First-principles data

h-BN (P63/mmc, no. 194), complex formed by oxygen replacing nitrogen and a boron vacancy defect, -2 charge state, lattice parameters fixed at experimental values by r²SCAN (remark: such values missed their lab check, which had only other elements) → initial-state B 1s binding-energy shift from the perfect crystal (mean over 2 atoms 1.9 Å from the defect's centre) -0.76 eV, initial-state B 1s binding-energy shift from the perfect crystal (one atom 2.6 Å from the defect's centre) -1.44 eV, initial-state B 1s binding-energy shift from the perfect crystal (one atom 2.7 Å from the defect's centre) -1.41 eV, initial-state B 1s binding-energy shift from the perfect crystal (mean over 3 atoms 3.2 Å from the defect's centre) -1.46 eV, initial-state B 1s binding-energy shift from the perfect crystal (one atom 3.6 Å from the defect's centre) -1.07 eV